{"formula": "BaRbSb", "sg": "P63/mmc", "xc": "r²SCAN", "m_e* [mₑ]": 0.30}
{"formula": "PbCaSeO6", "sg": "P312", "xc": "r2SCAN+rVV10", "m_e* [mₑ]": 0.40}
{"formula": "ZnCd5Te2S2Se2", "sg": "Cm", "xc": "r²SCAN", "m_e* [mₑ]": 0.11}
{"formula": "Cs2SrZn2S4", "sg": "C2/m", "xc": "r²SCAN", "m_e* [mₑ]": 0.31}